Simulation summary

crystal & space group & system & method & remark & result \\
\hline
4H-SiC & No. 186 & Fe substituting for Si (FeSi), 4H polytype, charge +1, spin 3/2, on the hexagonal site of Si, about C3v symmetry, nucleus: C with 3 Si at 1.87 to 1.88 Å and 1 Fe at 1.94 Å, 1.94 Å from the atom with the most spin & DD-PBE0 on HSE06 geometries & the ground state is unsure & ¹³C Fermi contact term a 12.0 MHz; anisotropic ¹³C HFC A$_{aniso}$ (A∥ = A$_{iso}$ + 2A_aniso) 5.88 MHz; atomic spin population (Voronoi partitioning) 0.171 electrons \\
cubic diamond (C) & - & substitutional As dopant (AsC), charge 0, spin 1/2, about C3v symmetry, nucleus: C with 4 C at 1.53 to 1.55 Å, 4.38 Å from the atom with the most spin, mean of 3 alike & HSE06 hybrid DFT & the cell is far too small for this state & ¹³C Fermi contact term a 36.5 MHz; anisotropic ¹³C HFC A$_{aniso}$ (A∥ = A$_{iso}$ + 2A_aniso) 0.34 MHz; atomic spin population (Voronoi partitioning) 0.008 electrons; spin-up minus spin-down s occupation in the atom's PAW sphere 0.004 electrons; net p-electron spin within the atom's projector augmented-wave sphere 0.001 electrons \\